formula & space group & theory & formation energy [eV/atom] & experiment \\
\hline
Li7 Si1 Zn1 & P3m1, No. 156 & PBE & -0.16 & - \\
MgAs4 & P41212 & r2SCAN+rVV10 & -0.30 & formation enthalpy -126 kJ/mol (298 K) \\
TiIrPt2 & P4/mmm & r2SCAN & -0.86 & - \\
Li3Cr2O5 & P-1 & r2SCAN+U & -2.29 & - \\
NaCaSiO3(OH) & P21 & r2SCAN & -2.63 & - \\
Ba3 Cd1 Sn2 & P$\bar{3}$m1, No. 164 & r2SCAN & -0.61 & - \\
B4 Hf1 Ta1 & P6/mmm, No. 191 & r2SCAN & -0.89 & - \\
FeInO3 & R3m & r2SCAN & -1.75 & - \\
Be4 Co1 Ni3 & P4/mmm, No. 123 & r2SCAN & -0.43 & - \\
Ca1 O6 U2 & P$\bar{3}$m1, No. 164 & r2SCAN & -3.56 & - \\
Ca1 Cd2 P2 & P$\bar{3}$m1, No. 164 & PBEsol & -0.60 & - \\
Ni3 O12 Re2 Ru2 & C2/m, No. 12 & PBE & -1.09 & - \\
Li4 O5 Te1 & P$\bar{1}$, No. 2 & PBE & -1.74 & - \\
manganese(II) orthosilicate & I$\bar{4}$2m, No. 121 & r2SCAN+U & -2.50 & Mn2SiO4 (Pnma): formation enthalpy -1730.5 kJ/mol (298 K) \\
Cu3 Fe1 Ga2 Ti2 & Pn$\bar{3}$m, No. 224 & r2SCAN & -0.26 & - \\
Mn5 Si3 & P6$_3$/mcm, No. 193 & PBEsol & -0.37 & formation enthalpy -231 kJ/mol (298 K) \\